Simulation summary

Formula & System & Theory & Remark & Binding energy of the Ir 4f7/2 photoemission line (zero at the Fermi level, calibrated using one measured line) [eV] & Iridium 4f7/2 core-electron binding energy shift (ΔCEBE) from the same level in the substrate [eV] & Ir 4f7/2 BE shift from the substrate line (initial-state part only) [eV] & ΔBE_final(Ir 4f7/2) vs. substrate peak [eV] \\
\hline
Ir(111) surface with a 1/4 ML (2×2) oxygen overlayer in fcc hollow sites & surface Ir atom (bonded to 9 Ir, and to Cl and Mo of the adsorbate; 1.1 Å below the adsorbate-free surface's top heavy atom) beside reacted MoCl5 (split into Cl4Mo (on Ir and O) and Cl (on Ir)), at a coverage of 0.98/nm² & r2SCAN ΔSCF on r2SCAN+rVV10 geometries & its lab check passed, but had no case like this; other products may be lower & 60.47 & -0.34 & -0.37 & 0.03 \\